When a (010) film of Ag3O4 (about 9 Å thick, with N for the outermost O) is calculated with PBEsol, the workfunction is 5.5 eV. We ran MVS on orthorhombic ScSn2Ge (Cmcm) and found that its electronic density of states near the Fermi level (within about 0.4 eV) is 0.285 states/eV per atom. We ran HSE06 on an Y dopant on a Ca site in tetragonal Ca2ScRh7P3 (I-4m2) (1 out of 4) and found that its electronic density of states near the Fermi level (within about 0.4 eV) is 0.450 states/eV per atom. When Si substituting for Al in V6MoAl (Amm2) (1 in 4) is calculated with r²SCAN+rVV10, the electronic density of states near the Fermi level (within about 0.4 eV) is 1.035 states/eV per atom. We ran PBEsol on a neutral vacant Pd site (12-fold site) in tetragonal TaPd5Al (P4/mmm) (28-atom host supercell) and found that its electronic density of states near the Fermi level (within about 0.4 eV) is 0.404 states/eV per atom. When Au2Bi2O2SeS (Imma) is calculated with SevenNet-l3i5 (machine-learned potential), the E_form is -0.6 eV per atom. We ran HSE06 on the (11-20) surface of hexagonal Nb4AlGeC2 (P-6m2) (7.9 Å thick) and found that its electronic density of states near the Fermi level (within about 0.2 eV) is 0.443 states/eV per atom. We ran LDA on a (110)-oriented film of Ta2WCu (film thickness ~9 Å) and found that its workfunction is 4.7 eV. We ran HSE03+SOC on FeB-type TiSi and found that its electronic density of states near the Fermi level (within about 0.4 eV) is 0.294 states/eV per atom. When the (110) surface of tetragonal Mg2CuAl (P4mm) (6.4 Å thick) is calculated with OFR2, the workfunction is 3.9 eV. We ran HSE06+D3 on Sb5As3Se12 (Pm) and found that its calculated energy band gap is 1.1 eV. We ran BEEF-vdW on the (101) surface of tetragonal Hf4NbZn5 (P4/mmm) (9.8 Å thick) and found that its workfunction is 4.2 eV. We ran LDA on the (110) surface of cubic RhCoZnAl (F-43m) (4.1 Å thick) (remark: doubtful: it includes the strain energy of another functional's geometry) and found that its surface formation energy is 2.6 J/m2. When the (001) surface of tetragonal RuNbO4 (P-421m) (11.5 Å thick) is calculated with PBEsol+DMFT, the calculated energy band gap is 0.0 eV. When an Ir dopant on a Ru site in hexagonal Ti4RuAlN2 (P-6m2) (1 out of 4) is calculated with PET-OMat-S (machine-learned potential), the ΔE_sub is -0.8 eV. When a (110) film of GdCu2In (about 9 Å thick) is calculated with PBEsol, the magnetic moment per atom is 1.8 Bohr magnetons per atom.